When the (001) surface of bronze-phase titania (18.8-Å-thick slab) is calculated with DFT (r2SCAN), the mean distance to the nearest neighbour is 1.856 Å, the distance between the film's outermost nuclei is 17.20 Å and the shortest distance between two atoms is 1.768 Å. When scandium aluminate (space group R3c, #161) is calculated with DFT (PBEsol), the hole mass (harmonic mean over directions) is 1.062 m_e, the shear modulus (Hill average) is 103.3 GPa, the Young's modulus (Hill average) is 262.2 GPa, the elastic constant C11 is 383.5 GPa, the elastic constant C12 is 178.1 GPa and the elastic constant C13 is 99.44 GPa. Experiment gives ScAlO3 (perovskite, Pnma) a shear modulus of 140 GPa (isotropic aggregate value). We ran DFT-LDA on ReW2O9 (space group P-3m1, #164) and found that its calculated band gap is 0.0 eV. When MoReS2Te2 (space group Imm2, #44) is calculated with DFT (r2SCAN), the density of states within about 0.4 eV of the Fermi level is 0.383 states/eV per atom.